Calculated properties

Task: estimate the r²SCAN+rVV10 result for 1L PtS2 on a Pd (110) electrode.
Answer: change in vacuum level upon adsorption of the 2D material 0.527 eV

Task: estimate the r²SCAN+rVV10 result for monolayer PdSe2 on 1T-TaS2.
Answer: change in vacuum level upon adsorption of the 2D material -0.100 eV

Task: estimate the r²SCAN+rVV10 result for 1L MoSSe (S side down) on an Al (110) electrode.
Answer: change in vacuum level upon adsorption of the 2D material 0.004 eV

Q: What does r²SCAN+rVV10 give for 1L PtTe2 on a Pd (110) electrode?
A: The change in vacuum level upon adsorption of the 2D material is -0.151 eV.

Q: What does r²SCAN+rVV10 give for 1L ZrS3 on a 1T-TaSe2 electrode?
A: The change in vacuum level upon adsorption of the 2D material is 0.005 eV.

Q: What does r²SCAN+rVV10 give for 1L MoS2 on an Ag (100) electrode?
A: The change in vacuum level upon adsorption of the 2D material is 0.402 eV.

Task: estimate the r²SCAN+rVV10 result for 1L HfSe2 on a 1T-TaS2 electrode.
Answer: change in vacuum level upon adsorption of the 2D material -0.053 eV

Q: What does r²SCAN+rVV10 give for 1L SnS on an AuAl2 (111) electrode (remark: the sheet didn't stay whole)?
A: The change in vacuum level upon adsorption of the 2D material is -0.382 eV.